DFT results

Task: estimate the r2SCAN result for Cu3Co3S8 (space group R-3m).
Answer: average interband contribution to Im(ε) in the 800–2500 nm range 18

Task: estimate the r2SCAN+rVV10 result for rhombohedral MgSO3·6H2O (space group R3).
Answer: ab-plane effective electron mass 0.81 m0 and c-axis electron effective mass 1.2 m0

Q: What does r2SCAN+rVV10 give for orthorhombic BaHo2Te4 (space group Pnma)?
A: The energy spacing of the two uppermost valence bands is 0.07 eV.

Task: estimate the r2SCAN result for cubic BaAg4Sn (space group F-43m).
Answer: N(EF) 0.031 per eV per atom

Q: What does r2SCAN+rVV10 give for tetragonal Ba2PtAu3Sb4 (space group P-4m2)?
A: The average interband contribution to Im(ε) in the 800–2500 nm range is 32.

Task: estimate the r2SCAN+rVV10 shifted to the HSE06 gap result for rhombohedral Rb4Ce3YS8 (space group R-3m).
Answer: long-wavelength index of refraction 1.99, high-frequency dielectric constant 3.98, n at 589 nm 2.05, static electronic birefringence 0.086, birefringence at 589 nm 0.100 and νd 24

Task: estimate the r2SCAN result for monoclinic CaPt2Si3 (space group C2/m).
Answer: imaginary part of the dielectric constant due to interband transitions at 3 eV 12 and imaginary part of the dielectric constant due to interband transitions at 5 eV 8.1

Task: estimate the r2SCAN result for Sr2Pd7In12 (space group P-6).
Answer: N(EF) 0.35 per eV per atom